Calculated properties

Ga4TiO8 (C2/m, No. 12), +1.5% shear, axes [001] and [010] by PBEsol => 50th-percentile optical transition energy 7.578 eV, energy difference ΔE with respect to the unstrained lattice 0.617 meV atom⁻¹, tangential stress 1.174 GPa
Cd5S4Se (I4/m, No. 87), under uniaxial strain of +2% in the [001] direction, other dimensions fixed by r2SCAN => 50th-percentile optical transition energy 4.771 eV, energy difference ΔE with respect to the unstrained lattice 2.698 meV atom⁻¹, uniaxial stress σ (positive in tension) 2.371 GPa